First-principles data

Calculations on a (103)-oriented surface of Co2TaB2 [I4/mmm] (non-spin-polarized) with DFT-r2SCAN yield a WF of 4.69 eV.
Calculations on a (0001)-oriented surface of AlFe8 [R-3] with DFT-r2SCAN yield a WF of 4.09 eV.
Calculations on the (310) surface of LaTh4N5 [I4/m] with r²SCAN+rVV10 yield a WF of 2.50 eV.
Calculations on a (321)-oriented surface of In4La9 [I4/m] with DFT-r2SCAN yield a WF of 3.23 eV.
Calculations on the (310) surface of Ho2Cu2Zn [P4/mbm] with DFT-r2SCAN yield a WF of 3.70 eV.
With DFT-r2SCAN, we obtain for a (105)-oriented surface of Sc5AsSe4 [Immm] a WF of 3.15 eV.
With DFT-r2SCAN, we obtain for a (110)-oriented surface of IrNiO4 [P2/c] a WF of 6.92 eV.
Calculations on a (121)-oriented surface of Cu4Nd3Ge4 [Immm] with DFT-PBEsol yield a WF of 3.81 eV.
Calculations on a (0001)-oriented surface of ZnCu3Li2 [R-3m] with DFT-r2SCAN yield a WF of 3.44 eV.
Calculations on the (201) surface of Hf4N5 [C2/m] with DFT-r2SCAN yield a WF of 3.12 eV.
With DFT-r2SCAN, we obtain for a (105)-oriented surface of Y2PbO2 [I4/mmm] a WF of 3.43 eV.
With DFT-r2SCAN, we obtain for the (21-30) surface of Re3Pd [P63/mmc] a WF of 4.63 eV.
Calculations on a (10-11)-oriented surface of barium disilicide [P6/mmm] with DFT-r2SCAN yield a WF of 3.12 eV.
Calculations on a (10-11)-oriented surface of Mg2YSi2 [P-3m1] with DFT-r2SCAN yield a WF of 4.05 eV.
Calculations on a (101)-oriented surface of PtFeSb4 [P2/m] with DFT-r2SCAN yield a WF of 4.56 eV.
With DFT-r2SCAN, we obtain for a (310)-oriented surface of InDy2Ge2 [P4/mbm] a WF of 3.58 eV.
Calculations on the (201) surface of BaAuGa [P213] with DFT-r2SCAN yield a WF of 2.98 eV.
Calculations on the (104) surface of NiRh3Zn4 [P4/mmm] (no spin) with DFT-r2SCAN yield a WF of 4.80 eV.
Calculations on a (11-1)-oriented surface of Nb5TiC4 [C2/m] with DFT-r2SCAN yield a WF of 3.34 eV.
With DFT (LDA), we obtain for a (001)-oriented surface of NbScP [Pnma] a WF of 3.83 eV.
Calculations on a (0001)-oriented surface of Zn3Na2 [R-3m] with DFT-r2SCAN yield a WF of 2.66 eV.
With DFT-PBEsol, we obtain for a (213)-oriented surface of pentaniobium trisilicide [I4/mcm] a WF of 4.21 eV.
With r²SCAN+rVV10, we obtain for a (107)-oriented surface of Pd4Gd3Si4 [Immm] a WF of 4.07 eV.
With DFT-r2SCAN, we obtain for a (123)-oriented surface of Zn6Pt5 [Immm] a WF of 4.85 eV.
With DFT-r2SCAN, we obtain for the (20-21) surface of SrAg5 [P6/mmm] a WF of 3.38 eV.
With DFT-PBEsol, we obtain for a (10-2)-oriented surface of InAu6Mg3 [P2_1/m] a WF of 4.55 eV.
With DFT-r2SCAN, we obtain for a (121)-oriented surface of Cu2Mg5Ba [Immm] a WF of 3.28 eV.
With DFT-r2SCAN, we obtain for the (01-18) surface of Mn2Pd4InSb [R-3m] a WF of 4.46 eV.
Calculations on the (01-18) surface of Zr5In2C3 [R-3m] with DFT-r2SCAN yield a WF of 3.24 eV.
Calculations on a (101)-oriented surface of Zn3Y2 [Immm] with DFT-r2SCAN yield a WF of 3.05 eV.
With DFT-r2SCAN, we obtain for a (110)-oriented surface of W3V [Fm-3m] a WF of 4.80 eV.
With DFT-r2SCAN, we obtain for a (112)-oriented surface of Ni8Si2P [C2/m] (non-spin-polarized) a WF of 4.93 eV.